Calculated properties

We ran ωB97M-V//ωB97X-D3(BJ) on the gas-phase dissociative ionization e⁻ + WCpH → WH + Cp⁺ + 2 e⁻ (remark: not checked against measurements) and found that its 0 K thermochemical threshold energy is 12.45 eV. When dissociative electron ionisation of an isolated AlF(NH<sub>2</sub>)<sub>2</sub> molecule into Al(NH<sub>2</sub>)<sub>2</sub>⁺, atomic fluorine and 2 outgoing electrons is calculated with PBE0-D3(BJ)//ωB97X-D3(BJ) (remark: not checked against measurements), the 0 K thermochemical threshold energy is 13.32 eV. We ran ωB97M-V//ωB97X-D3(BJ) on the gas-phase dissociative ionization e⁻ + AlCl2(NMe3) → AlCl2 + NMe3⁺ + 2 e⁻ (remark: not checked against measurements) and found that its 0 K thermochemical threshold energy is 9.09 eV. We ran B2GP-PLYP-D3(BJ)//ωB97X-D3(BJ) on the gas-phase ion-pair dissociation e⁻ + WCl<sub>5</sub>(C<sub>2</sub>H<sub>4</sub>) → WCl<sub>4</sub>(C<sub>2</sub>H<sub>4</sub>)⁺ + Cl⁻ + e⁻ (remark: not checked against measurements) and found that its 0 K thermochemical threshold energy is 7.00 eV. When the gas-phase dissociative electron attachment e⁻ + iPrNH2 → iPr + NH2⁻ (parent molecule: isopropylamine) is calculated with B2GP-PLYP-D3(BJ)//ωB97X-D3(BJ) (remark: not checked against measurements), the 0 K thermochemical threshold energy is 2.85 eV. When the gas-phase dissociative electron attachment e⁻ + IrCp(CO)(NCMe) → IrCp(CO)⁻ + MeCN (NCMe: acetonitrile) is calculated with B2GP-PLYP-D3(BJ)//ωB97X-D3(BJ) (remark: not checked against measurements), the 0 K thermochemical threshold energy is 0.11 eV. We ran PBE0-D3(BJ)//ωB97X-D3(BJ) on the gas-phase dissociative ionization e⁻ + SiCl2(SMe) → SiCl2 + SMe⁺ + 2 e⁻ (remark: not checked against measurements) and found that its 0 K thermochemical threshold energy is 11.19 eV. When OH⁻ formation from gaseous MgBr(OH) by electron-induced ion-pair dissociation, leaving MgBr⁺ is calculated with ωB97M-V//ωB97X-D3(BJ) (remark: not checked against measurements), the 0 K thermochemical threshold energy is 10.47 eV. When the gas-phase dissociative electron attachment e⁻ + ZrCpF → ZrF + Cp⁻ is calculated with CCSD(T)//ωB97X-D3(BJ) (remark: not checked against measurements; a ground state's spin is unsure), the 0 K thermochemical threshold energy is 2.79 eV. When the gas-phase ion-pair dissociation e⁻ + AsOCl<sub>3</sub> → AsCl<sub>3</sub>⁺ + O⁻ + e⁻ is calculated with B2GP-PLYP-D3(BJ)//ωB97X-D3(BJ) (remark: not checked against measurements), the 0 K thermochemical threshold energy is 11.92 eV. When the gas-phase dissociative ionization e⁻ + SiMe3Cl → SiMe3⁺ + Cl + 2 e⁻ is calculated with B2GP-PLYP-D3(BJ)//ωB97X-D3(BJ) (remark: not checked against measurements), the 0 K thermochemical threshold energy is 11.16 eV. We ran ωB97M-V//ωB97X-D3(BJ) on the gas-phase dissociative electron attachment e⁻ + Ir(O2CH)2 → Ir(O2CH) + O2CH⁻ (remark: not checked against measurements; a ground state's spin is unsure) and found that its 0 K thermochemical threshold energy is 1.55 eV. We ran r²SCAN-D4//ωB97X-D3(BJ) on the gas-phase dissociative ionization e⁻ + HfPh(OMe)3 → Hf(OMe)3⁺ + Ph + 2 e⁻ (remark: not checked against measurements) and found that its 0 K thermochemical threshold energy is 9.56 eV. When the gas-phase dissociative electron attachment e⁻ + Rh(NH2)(chd) → Rh(chd) + NH2⁻ (chd: 1,3-cyclohexadiene) is calculated with B2GP-PLYP-D3(BJ)//ωB97X-D3(BJ) (remark: not checked against measurements), the 0 K thermochemical threshold energy is 3.14 eV. When the gas-phase ion-pair dissociation e⁻ + SnFI<sub>3</sub> → SnFI<sub>2</sub>⁺ + I⁻ + e⁻ is calculated with r²SCAN-D4//ωB97X-D3(BJ) (remark: not checked against measurements), the 0 K thermochemical threshold energy is 7.50 eV. We ran r²SCAN-D4//ωB97X-D3(BJ) on the gas-phase ion-pair formation e⁻ + Ir(MeCp)(C4H6) → Ir(MeCp)⁻ + 1,3-C4H6⁺ + e⁻ (ligand: butadiene) (remark: not checked against measurements) and found that its 0 K thermochemical threshold energy is 12.17 eV.